Simulation summary

According to HSE, the Ni_{Cd} defect in In2CdO4 in I4_1/amd (on 1 of 4 sublattice sites) has a calculated gap between filled and empty levels of 1.719 eV, a net spin moment of the cell of 2 μB and a largest spin moment on one atom of 1.763 μB. At the N12 level, chalcopyrite CdGeAs2 in I-42d (remark: doubtful: the k-points may have missed a band edge, or a crossing of bands) shows a calculated gap between filled and empty levels of 0.181 eV. At the sX-LDA level, hexagonal-diamond Ge shows a calculated gap between filled and empty levels of 0.045 eV. At the DD-RSH-CAM level, C substituting for N in ZnHfN2 in I-42d (1 in 16) shows a calculated gap between filled and empty levels of 1.708 eV, a net spin moment of the cell of 1 μB and a largest spin moment on one atom of 0.517 μB. At the GGA-PBEsol level, TiCr2MnSe6 in R3 shows a calculated gap between filled and empty levels of 0.000 eV. According to r2SCANh, MoCs2Cl4Br2 in I4/mmm has a calculated gap between filled and empty levels of 1.111 eV and a largest spin moment on one atom of 1.528 μB. At the DSH level, the Hg_{i}^0 defect in HgAg2Br2I2 in P2 (supercell of 28 atoms) shows a calculated gap between filled and empty levels of 2.190 eV. At the vdW-DF3-opt1 level, the Bi_{P} defect (site 3 of 3) in In4P2AsSb in Pmm2 (on 1 of 8 sublattice sites) shows a calculated gap between filled and empty levels of 0.000 eV. At the HSE level, the Sb_{Te} defect (site 5 of 6) in ZnCd4MgTe6 in P3m1 (Sb doping level: 4.17%) shows a calculated gap between filled and empty levels of 0.000 eV. At the revPBE0 level, the V_{Ge}^0 defect (site 1 of 2) in SnGe3O8 in P2/m (supercell of 48 atoms) shows a calculated gap between filled and empty levels of 1.084 eV, a net spin moment of the cell of 4 μB and a largest spin moment on one atom of 0.820 μB. According to r2SCAN0, the Au_{Ge} defect (site 2 of 3) in CaGeO3 wollastonite in P-1 (on 1 of 6 sublattice sites) has a calculated gap between filled and empty levels of 3.523 eV, a net spin moment of the cell of 1 μB and a largest spin moment on one atom of 0.738 μB. According to WC, Zn3CdSe2Te2 in P3m1 has a calculated gap between filled and empty levels of 0.027 eV. According to HSE, the V_{Ru}^0 defect in RuSbP in Pmn2_1 (supercell of 24 atoms) has a calculated gap between filled and empty levels of 0.185 eV. At the DFT-LDA level, the V_{Au}^0 defect (10-fold site) in Au5Rb7O2 in Immm (supercell of 28 atoms) (remark: doubtful: a label or description may not fit the structure that was computed) shows a calculated gap between filled and empty levels of 0.000 eV. According to SOGGA, the Li_{Cu} defect in stannite ZnCu2GeSe4 in I-42m (on 1 of 8 sublattice sites) has a calculated gap between filled and empty levels of 0.000 eV. At the r2SCAN+D3(BJ) level, the Pd_{Bi} defect (site 2 of 2) in rhombohedral BiBaO3 (on 1 of 8 sublattice sites) shows a calculated gap between filled and empty levels of 0.000 eV. At the GGA-PBEsol level, the Br_{Te} defect in Zn3HgSe3Te in P3m1 (on 1 of 4 sublattice sites) shows a calculated gap between filled and empty levels of 0.000 eV. According to r2SCANh, Sb substituting for Se in AgGaSSe in I212121 (10% Sb) has a calculated gap between filled and empty levels of 0.848 eV, a net spin moment of the cell of 1 μB and a largest spin moment on one atom of 0.265 μB. According to r²SCAN, the Br_{Se} defect (next to 2 Ti and 1 Zr) in a sheet of Ti2ZrHfSe8 (on 1 of 32 sublattice sites) (remark: doubtful: a missing or small moment may come from starting with too little spin, or none) has a calculated gap between filled and empty levels of 0.000 eV. At the HSE level, Be substituting for Ga (4-fold site) in β-Ga2O3 in C2/m (1 in 16) shows a calculated gap between filled and empty levels of 2.252 eV, a net spin moment of the cell of 1 μB and a largest spin moment on one atom of 0.810 μB. According to HISS, Ti substituting for Cr in a sheet of CrI3 (1 in 8) has a calculated gap between filled and empty levels of 2.304 eV, a net spin moment of the cell of 22 μB and a largest spin moment on one atom of 3.355 μB. According to r2SCAN+rVV10, Na8SbSe7 in Cm (far pair) has a calculated gap between filled and empty levels of 0.000 eV. At the HSE level, the V_{Sb}^0 defect (site 4 of 5) in In8As3Sb5 in R3m (supercell of 48 atoms) shows a calculated gap between filled and empty levels of 0.000 eV. At the LDA+U level, a vanadium atom occupying an Ag lattice site in Ag2O3 in Fdd2 (on 1 of 12 sublattice sites) shows a calculated gap between filled and empty levels of 0.000 eV. According to HISS, kesterite ZnCu2GeTe4 has a calculated gap between filled and empty levels of 0.778 eV. According to r²SCAN, the V_{As}^0 defect (7-fold site) in Ni3PdTiZrHfAs4 in P1 (supercell of 33 atoms) has a calculated gap between filled and empty levels of 0.000 eV. At the HSE level, the Cu_{Ni} defect in LiNbO3-type TiNiO3 (on 1 of 8 sublattice sites) (remark: not the ground state) shows a calculated gap between filled and empty levels of 2.838 eV, a net spin moment of the cell of 15 μB and a largest spin moment on one atom of 1.705 μB. At the BEEF-vdW level, the V_{Al}^0 defect (site 2 of 2) in Al2GaIn4As7 in R3m (supercell of 42 atoms) shows a calculated gap between filled and empty levels of 0.000 eV. At the GGA-PBEsol level, the Fe_{Si} defect (site 3 of 3) in moissanite-6H (SiC) (on 1 of 24 sublattice sites) shows a calculated gap between filled and empty levels of 0.280 eV. At the r2SCAN+rVV10 level, the Mn_{Se} defect in t-Se (Mn doping level: 11.1%) shows a calculated gap between filled and empty levels of 0.190 eV. At the DD-r2SCANH level, the V_{N}^0 defect (next to 4 Al) in AlBN2 in P-4m2 (supercell of 32 atoms) shows a calculated gap between filled and empty levels of 2.141 eV, a net spin moment of the cell of 1 μB and a largest spin moment on one atom of 0.086 μB. According to RS-DDH, the N_{S} defect in Li4SSe in P4/mmm (on 1 of 4 sublattice sites) has a calculated gap between filled and empty levels of 2.186 eV, a net spin moment of the cell of 1 μB and a largest spin moment on one atom of 0.556 μB.